[r²SCAN] La8O24Sc7Y (P-1, #2), (1-10) surface: γ_surf = 1.23 J/m2
[r²SCAN] AsInTe3 (R3m, #160), (01-18) surface: γ_surf = 0.18 J/m2
[r²SCAN] Fe13Ge2 (C2/m, #12), (20-1) surface: γ_surf = 2.10 J/m2
[r²SCAN] AlOsZr (Amm2, #38), (011) surface: γ_surf = 2.23 J/m2
[GGA-PBEsol] MgRh3 (Imm2, #44), (121) surface: γ_surf = 2.12 J/m2
[r2SCAN+rVV10] HfIn31S32Te16 (P1, #1), (11-1) surface: γ_surf = 0.47 J/m2
[r²SCAN] Ge3Rh5 (Pbam, #55), (010) surface: γ_surf = 1.74 J/m2
[r²SCAN] B4Pt6Sr (P-3m1, #164), (20-21) surface: γ_surf = 1.34 J/m2
[r²SCAN] O12Ti6V (R-3, #148), (0001) surface: γ_surf = 0.99 J/m2
[r2SCAN+rVV10] chalcopyrite ZGP (I-42d, #122), (110) surface: γ_surf = 1.04 J/m2
[r²SCAN] Fe2Ga3Mn4 (I4/mmm, #139), (107) surface: γ_surf = 1.40 J/m2
[r²SCAN] LaMgAuP2 (P3m1), (10-12) surface: γ_surf = 0.70 J/m2